First-principles data

formula	symmetry	theory	G [GPa]	E-modulus [GPa]
La2LuScO6	R3	r2SCAN meta-GGA	49	131
BaBe$_2$Si$_2$O$_7$	Pmn2$_1$, no. 31	r2SCAN meta-GGA	70	168
Ca$_2$CeO$_4$	Pbam, no. 55	r2SCAN meta-GGA	55	143